Q: What does r²SCAN+rVV10 give for the PSe₂(010) surface in P2₁?
A: The surface formation energy is 0.19 J/m².

Q: What does r2SCAN give for the ordered Sc₀.₂₅Al₀.₇₅N(111̄) surface in Cm?
A: The surface formation energy is 1.91 J/m².

Task: estimate the r2SCAN result for the V₂Zr₂C₃(201) surface in C2/m.
Answer: surface formation energy 2.37 J/m²

Q: What does r2SCAN give for the (111) surface of V13Re2 in P-1?
A: The surface formation energy is 2.95 J/m².

Q: What does r2SCAN give for the ordered ScMg₀.₅Zn₁.₅(113) surface in P4/mmm?
A: The surface formation energy is 1.34 J/m².

Task: estimate the r²SCAN+rVV10 result for the Cu₂RhZr(011) surface in Pmmn.
Answer: surface formation energy 2.15 J/m²

Q: What does r²SCAN+rVV10 give for the C₈N₂F₄(111) surface in P2₁2₁2₁?
A: The surface formation energy is 0.17 J/m².

Q: What does r2SCAN give for the BeCdSe₂(210) surface in Pna2₁?
A: The surface formation energy is 0.39 J/m².

Task: estimate the r2SCAN result for the Co₅MoTi₆(123) surface in Immm.
Answer: surface formation energy 2.39 J/m²

Task: estimate the r²SCAN+rVV10 result for the InAgSeS(110) surface in I2₁2₁2₁.
Answer: surface formation energy 0.51 J/m²

Task: estimate the r2SCAN result for the (112) surface of Ta4SiB in P4/mcc.
Answer: surface formation energy 3.17 J/m²

Q: What does r²SCAN+rVV10 give for the Au₂Pt₇(0001) surface in P3̄1m?
A: The surface formation energy is 1.80 J/m².

Task: estimate the r²SCAN+rVV10 result for the Bi₅Se₈(110) surface in F4̄3m.
Answer: surface formation energy 0.26 J/m²

Task: estimate the r2SCAN result for the AgLaSr₂F₈(111) surface in I4/mmm.
Answer: surface formation energy 0.55 J/m²

Q: What does r2SCAN give for the (110) surface of BaV2O6 in C222 (remark: perhaps lowered by a distortion)?
A: The surface formation energy is 0.61 J/m².

Task: estimate the r2SCAN result for the Tl₉Ir₄Er₁₁(120) surface in Cmmm.
Answer: surface formation energy 1.12 J/m²